Cu2ZnSiTe4 [I-4] by HSE06 hybrid DFT => theoretical energy band gap 1.27 eV [expt.: Cu2ZnSiTe4 (tetragonal, I-42m): band gap 1.47 eV]
CaBeBCN [P4/mbm, no. 127], start: r²SCAN by GW (G0W0 from r2SCAN) => theoretical energy band gap 1.84 eV
CuPt-ordered Ga2AsP by G0W0 with spin-orbit coupling => theoretical energy band gap 1.95 eV [expt.: GaP0.5As0.5 (alloy, F-43m): band gap 2.05 eV]
SrLa2C6 [P21/c, no. 14] by HSE06 hybrid DFT => theoretical energy band gap 1.68 eV
Nb2Fe2SnTe [P-4m2, no. 115] by HSE06 hybrid DFT => theoretical energy band gap 1.14 eV
α-AlF3 [R-3c] by HSE06 hybrid DFT => theoretical energy band gap 10.53 eV [expt.: band gap 11.0 eV (approximate value)]
Tl2In4GeSe8 [P21, no. 4] by r2SCAN meta-GGA => theoretical energy band gap 1.68 eV
thallium(I) fluoride-I by HSE06 hybrid DFT => theoretical energy band gap 3.83 eV
NaHg5 [P6/mmm, no. 191] by r2SCAN meta-GGA => theoretical energy band gap 0.00 eV
AlTaO4 [P2/c] by HSE06 hybrid DFT => theoretical energy band gap 5.31 eV
higher manganese silicide Mn4Si7 by HSE06 hybrid DFT => theoretical energy band gap 0.97 eV [expt.: band gap 0.6 eV (from intrinsic conduction above 500 C, compositions MnSi1.73 to MnSi1.75)]
NaCoGe2O6 [C2/m, no. 12] by HSE06 hybrid DFT => theoretical energy band gap 4.88 eV
tantalum(V) oxybromide [P42/m, no. 84] by DD-RSH-CAM with spin-orbit coupling => theoretical energy band gap 4.78 eV
barium platinate [P63cm, no. 185] by HSE06 hybrid DFT => theoretical energy band gap 3.70 eV
ZnGeN2 [I-42d] by G0W0 with spin-orbit coupling => theoretical energy band gap 3.21 eV [expt.: ZnGeN2 (Pna21): band gap 3.3 eV (approximate value)]
BePt4S5 [P-4m2, no. 115] by HSE06 hybrid DFT => theoretical energy band gap 1.83 eV
GaSbSeS2 [Cmc21, no. 36] by HSE06 hybrid DFT => theoretical energy band gap 2.19 eV
Sr6ScGa(BO3)6 [R-3, no. 148] by HSE06 hybrid DFT => theoretical energy band gap 6.73 eV
ZnIn2SnP4 [P-42m, no. 111] by G0W0 with spin-orbit coupling => theoretical energy band gap 1.35 eV
Ag2ZnSiO4 [Pc] by HSE06 hybrid DFT => theoretical energy band gap 2.24 eV
Ti3WO8 [P2/m, no. 10] by r2SCAN+U => theoretical energy band gap 0.89 eV
GaBP2 [P-4m2, no. 115] by G0W0 with spin-orbit coupling => theoretical energy band gap 1.36 eV
Na2YScS4 [R-3m, no. 166] by HSE06 hybrid DFT => theoretical energy band gap 2.97 eV
Al3CrS6 [R3, no. 146] by HSE06 hybrid DFT => theoretical energy band gap 2.92 eV